| Compound | Symmetry | System | Theory | ΔHf [eV atom⁻¹] |
|---|---|---|---|---|
| NbSn2 | Fddd | no spin | DFT-r2SCAN | -0.1 |
| GaMnSi | I4/mmm | - | DFT-r2SCAN | -0.2 |
| Pd3As2S6 | R3 | - | rev-vdW-DF2 | -0.3 |
| PtSnO6C | P2_1 | - | r2SCAN+rVV10 | -1.3 |